Compound  Symmetry  System  Method  Remark  Result
SmS2  P4/nmm  -  rVV10  doubtful: differences from other cells or methods may come from unequal k-meshes, smearings or other settings  electron spin polarization in an energy window around EF 90.13 %
Cs₂InSb  #11  uniaxially strained by +1% along [010], zero transverse strain  PET-OMAD-S (machine-learned potential)  -  energy difference ΔE with respect to the unstrained lattice 0.361 meV/atom; uniaxial tensile stress (negative in compression) 0.251 GPa
Ru₉Co  #187  -  BLYP  -  magnetic moment per atom 0.1 μ_B/atom
rhombohedral BiFeO3  R3c  +1% biaxial strain in the (11-20) plane  PBEsol  doubtful  average electron effective mass 4.81 m₀